Within MACE-MPA-0 (machine-learned potential), monoclinic In4 O8 Sn1 (space group C2/m, No. 12) is found to have an atomic volume of 15.0 Å3/atom.
Within r2SCAN, monoclinic Cu1 Mg1 Zn1 (space group Pm, No. 6) is found to have an atomic volume of 14.8 Å3/atom.
tetragonal C2 Nb1 Ta1 (space group P4mm, No. 99) was studied in PBEsol, where its atomic volume equals 11.0 Å3/atom.
hexagonal diamond silicon ((11-20) plane strained biaxially by -2%) was studied in SCAN, where its calculated direct band gap equals 1.143 eV. Experiment gives unstrained Si (Fd-3m) a smallest direct gap of 3.48 eV.
Within PET-OMat-S (machine-learned potential), Ta2Nb2CN (space group P3m1) (+1% biaxial strain in the (11-20) plane) (remark: without LO-TO splitting) is found to have a top zone-centre optical mode of 619 cm⁻¹.
Within PBEsol, Sc3Si (space group P63/mmc) is found to have an electronic density of states near the Fermi level (within about 0.2 eV) of 1.494 states/eV per atom.
monoclinic Cl2 Pt1 Te1 (space group P21/m, No. 11) was studied in r²SCAN+rVV10+SOC, where its E_f equals -0.60 eV atom⁻¹.
Within optPBE-vdW, monoclinic H2 I2 O1 Pb2 S1 (space group Cm, No. 8) is found to have an orientationally averaged effective hole mass (harmonic average) of 1.234 m_0.